Computed values

According to DFT-PBE, NbO4V (P2_1/c, no. 14) (in the ferromagnetic phase) has a mean atomic volume of 11.2 Å³ per atom.